Simulation summary

Compound	Space group	System	Functional	Remark	Result
orthorhombic GaB7N4P4	Pmm2, no. 25	pressure: 3 GPa	PBE+D3(BJ)	-	unit cell dimension a 5.868 Å; lattice parameter b 6.134 Å; length of lattice vector c 5.102 Å; crystallographic density Dx 2.942 g/cm^3; mean nearest-neighbor separation 1.591 Å; distance from boron to the closest atom in its first coordination shell 1.437 Å
CdCl2-type NiI2	-	-	rev-vdW-DF2	not the ground state; without LO-TO splitting	ω_max(Γ) 161 cm^-1